Calculated properties

Q: What does r2SCAN give for NaVMoO$_6$ (Cm)?
A: The electron density-of-states effective mass is 22 m0, the CB effective density of states at 300 K is 2.5e+21 cm^-3, the energy distance from the lowest conduction band to the next is 0.23 eV, the hole effective mass is 6.6 m0, the hole density-of-states effective mass is 10 m0 and the effective density of states in the valence band at 300 K is 8e+20 cm^-3.

Q: What does r²SCAN+U+rVV10 give for KPbMnCl$_6$ (C2/c)?
A: The shortest Mn–Cl distance is 2.31 Å, the shortest Pb–Cl distance is 2.73 Å and the shortest K–Cl distance is 3.02 Å.

Task: estimate the r2SCAN result for CaLa$_2$Ni$_4$Al$_2$ (C2/m).
Answer: plasma energy ħω_p 3.21 eV, rms electron group velocity at E$_F$ 3.69 ×10⁵ m/s, ρλ 18.6 ×10⁻¹⁶ Ω m², smallest principal plasma frequency 2.56 eV, maximum plasma frequency 4.04 eV and ρλ product along the best axis 12.7 ×10⁻¹⁶ Ω m²

Task: estimate the HSE06 result for Cs$_2$KBO$_3$ (C2).
Answer: calculated E$_{gap}$ 4.03 eV

Task: estimate the r2SCAN result for Ba$_2$AgAu$_3$Ga$_4$ (P-4m2).
Answer: modulus of elasticity in shear 18.1 GPa, modulus of elasticity 49.7 GPa, Poisson's ratio 0.38, density ρ 9.08 g cm⁻³, bulk modulus (K) 66.6 GPa and universal anisotropy index A^U 1.7

Q: What does HSE06 give for PbAs$_2$O$_6$ (P-31m)?
A: The calculated lowest direct bandgap is 4.24 eV, the calculated E$_g$^SOC is 3.67 eV and the calculated lowest direct energy gap with spin–orbit effects is 4.05 eV.

Q: What does r²SCAN+U give for CsBaCoF$_6$ (Imma)?
A: The E$_{form}$ is -3.06 eV/atom.

Task: estimate the r2SCAN result for LaScMgGe$_2$ (I-4m2).
Answer: shortest Ge–Ge bond length 2.63 Å, shortest Mg–Ge distance 2.75 Å, shortest Sc–Ge distance 2.75 Å and shortest La–Ge distance 3.37 Å